CaAl12O19 (P63/mmc), (0001) surface by r²SCAN (remark: may be polar) → γ_surf 1.8 J m-2
CsScAl4CTe2Se4 (I-4m2), (100) surface by r²SCAN → γ_surf 0.4 J m-2
tetragonal TlIn3P4 (I-42m, #121), (100) slab by r2SCAN+rVV10 → γ_surf 0.8 J m-2
orthorhombic Ni3CuZn4 (Pmm2, #25), (021) slab, without spin polarization by r²SCAN → γ_surf 1.7 J m-2
alpha-AlF3 (R-3c, #167), (11-20) slab by r²SCAN → γ_surf 1.1 J m-2
trigonal AlSbTeO6 (P312, #149), (10-10) slab by r2SCAN+D4 → γ_surf 1.0 J m-2
hexagonal Zr2Fe3Ni (P63/mmc, #194), (10-10) slab by r²SCAN → γ_surf 2.2 J m-2
cubic perovskite SrTaO3 (Pm-3m), (111) surface by r²SCAN → γ_surf 1.4 J m-2
triclinic Ag2BiCl2F3 (P-1, #2), (013) slab by r²SCAN → γ_surf 0.2 J m-2
kyanite-type Al2GeO5, (001) slab by r²SCAN → γ_surf 1.2 J m-2
HfO2 (Pbca), (011) surface by r²SCAN → γ_surf 1.5 J m-2
HfZr2Ge (P42/n), (110) surface by PBEsol → γ_surf 1.9 J m-2
hexagonal LiNiSn (P63/mmc, #194), (10-12) slab, without spin polarization by r²SCAN → γ_surf 0.9 J m-2
cubic LaRhGe3 (Pm-3n, #223), (111) slab by r²SCAN → γ_surf 0.9 J m-2
MgGaAlSnN4 (P-421c), (102) surface by r²SCAN → γ_surf 2.2 J m-2
LuMo(PO4)3 (R3c), (11-20) surface by r²SCAN → γ_surf 0.7 J m-2
monoclinic Ir2CuGa3 (C2, #5), (130) slab by r²SCAN → γ_surf 1.3 J m-2
trigonal CaPbMgTe3 (P3m1, #156), (01-12) slab by r2SCAN+rVV10 → γ_surf 0.4 J m-2
tetragonal TlAgMgHgS4 (I-4, #82), (102) slab by r²SCAN → γ_surf 0.4 J m-2
Zr4BN2 (Cmcm), (130) surface by r²SCAN → γ_surf 1.9 J m-2
triclinic Na2Mo4O13 (P-1, #2), (100) slab by r²SCAN → γ_surf 0.2 J m-2
W2Co3Si (P63/mmc), (11-22) surface, no spin by PBEsol → γ_surf 3.2 J m-2
orthorhombic Sn2O (Ibam, #72), (310) slab by r²SCAN → γ_surf 0.3 J m-2
monoclinic InAl2Cl7 (C2, #5), (10-1) slab by r²SCAN → γ_surf 0.1 J m-2
RuTe2 (Pa-3), (100) surface by r2SCAN+rVV10 → γ_surf 1.1 J m-2
tetragonal Fe4B (P-421c, #114), (112) slab by r²SCAN → γ_surf 2.2 J m-2
tetragonal ordered RbKHg0.75Cd0.25Te (P4mm, #99), (102) slab by r2SCAN+rVV10 → γ_surf 0.4 J m-2
Cs3AsS4 (Pnma), (110) surface by r2SCAN+rVV10 (remark: perhaps lowered by a distortion) → γ_surf 0.3 J m-2
orthorhombic Ba3AgCu2S3F3 (Pmmn, #59), (302) slab by r²SCAN → γ_surf 0.5 J m-2
scheelite-type RbReO4, (114) slab by r2SCAN+rVV10 → γ_surf 0.3 J m-2
tetragonal NaHfTaV2Ge2O (P4/nmm, #129), (001) slab by r²SCAN → γ_surf 0.5 J m-2
LN-type ZnTiO3, (11-20) slab by r²SCAN → γ_surf 1.4 J m-2